Q: What does PBE give for TaCo6Ge6 (space group P6/mmm) (-1% uniaxial strain along [1-100])?
A: The calculated band gap is 0.00 eV.